Computed values

[r2SCAN] orthorhombic Ti2Zn2Ga (Cmmm): density of states at the Fermi level = 0.66 per eV per atom
[r2SCAN] orthorhombic Sr3Zn2Al2 (Pbcm): density of states at the Fermi level = 0.37 per eV per atom
[r2SCAN] tetragonal Y4ScPd5 (P4/mmm): density of states at the Fermi level = 0.60 per eV per atom
[r2SCAN+U+rVV10] trigonal Mn3BrCl7 (P3m1): density of states at the Fermi level = 0.66 per eV per atom